First-principles data

| crystal | system | theory | work function [eV] |
|---|---|---|---|
| C | F substituting for C in a sheet, 1 in 32 | GGA-PBE | 4.83 |
| ordered Hf0.5Zr0.5S1.5Se0.5 | substitutional P impurity at the S site (site 1 of 3) in a sheet, dopant: P, 16.7% | DFT-LDA | 6.34 |